[DFT (PBEsol)] hexagonal cobalt (P63/mmc), tensile loading in the [2-1-10] direction, uniaxial stress state: d(Co–Co) (most elongated Co–Co bond, tensile strain ε = 8.1%) = 2.656 Å, d(Co–Co) (most elongated Co–Co bond, tensile strain ε = 8.8%) = 2.672 Å, d(Co–Co) (most elongated Co–Co bond, tensile strain ε = 10%) = 2.703 Å